a-InGaZnO4 obtained at a quenching rate of 270 K ps⁻¹, O atom (bonded to 2 Ga and 1 Zn; 2.70 Å from the defect) at an O vacancy holding one H (charge +1; as H on metal; the missing O was bonded to 2 In, 1 Ga and 1 Zn; nearest metals In at 2.0 Å, Zn at 2.2 Å, In at 2.8 Å, Ga at 3.3 Å and Ga at 3.5 Å) by r2SCAN (remark: such values missed their lab check; a learned potential made the glass; includes a lasting rearrangement of the glass) => ¹⁷O NMR quadrupolar coupling parameter C_Q 5.19 MHz, quadrupole asymmetry parameter η 0.39
amorphous gallium-zinc oxide (2:1 Ga:Zn), O atom (bonded to 3 Ga; 3.14 Å from the defect) at interstitial H (charge +1; as a hydroxyl; nearest metals Ga at 2.2 Å, Ga at 2.3 Å, Ga at 2.6 Å, Ga at 2.8 Å and Ga at 3.4 Å) by LAK on r2SCAN geometries (remark: such values missed their lab check; a learned potential made the glass) => ¹⁷O NMR quadrupolar coupling parameter C_Q 3.87 MHz
dried amorphous SiO2, with strained, exposed Si and 1.4 free OH per nm², reaction PH2(tBu) → PH(tBu)* + H* (opening one of the surface's Si-O bonds; PH2(tBu) = (tert-butyl)phosphine), 1.45 nm² cell, gas at 10 Pa by transition-state theory on HSE06-D3(BJ)//r2SCAN+rVV10 (remark: r2SCAN+rVV10 missed its lab check on sticking probabilities; one patch of a glass that a learned potential made; the product can fall back, so it assumes a further step that takes 1 s; the slab has a lower form; with estimated vibrations) => log10(r_net / s⁻¹) per site at 150 °C, competing reactions neglected -4.6, log10(r_net / s⁻¹) per site at 250 °C, competing reactions neglected -4.9, log10(r_net / s⁻¹) per site at 350 °C, competing reactions neglected -6.2, log10(r_net / s⁻¹) per site at 450 °C, competing reactions neglected -7.1
interstitial O at the asymmetric 64° grain boundary (8 -9 1 12)/(3 2 -5 -18) in hcp Ru, site ranked 1 of 159 from the most stable by a learned potential, 0.8 solute atoms per nm² by PBEsol + Landauer transport (remark: the same calculation in r2SCAN missed its lab check on pure metals' clean boundaries) => solute contribution to the specific grain boundary resistance 0.009 fΩ m², specific resistance (resistance × area) 0.701 fΩ m², R̄ (incident from (8 -9 1 12) grain) 53.7 %, R̄ (incident from (3 2 -5 -18) grain) 55.5 %, area-normalised Landauer conductance, G/A 0.7793 ×10¹⁵ S/m²